DFT results

monoclinic Li2GdSiN3 (C2/m, No. 12), (11-1) facet by r2SCAN+rVV10 -> surface energy 0.96 J m⁻²
hexagonal iridium monoboride (P6_3/mmc, No. 194) by DFT (r2SCAN) -> volume 10.4 Å3/atom
W(NH3)O3 (P1) by r2SCAN+rVV10 -> volume 9.4 Å3/atom
rhombohedral NaCa3Si8 (R-3m, No. 166), (04-45) facet by DFT (r2SCAN) (remark: on (04−45), O next to Ca, H to Ca and Si) -> r2SCAN saddle-point energy for H2O dissociation -0.69 eV, r2SCAN energy of H2O fragments coadsorbed on neighboring sites -1.59 eV
hexagonal YRh2 (P6_3/mmc, No. 194) by DFT (r2SCAN) -> net magnetization 0.00 μB/atom
GeWSiN4 (R3m) by DFT (r2SCAN) -> E_f -0.69 eV atom⁻¹
orthorhombic Sc4GaS2 (Cmcm, No. 63) by DFT (r2SCAN) -> E_f -1.45 eV atom⁻¹
tetragonal SrCaTiGeO6 (I-4, No. 82), Na(Ca) defect by the study of a defect (r2SCAN, against HSE06's band edges) -> defect formation energy at mid-gap under the most favorable growth conditions -0.18 eV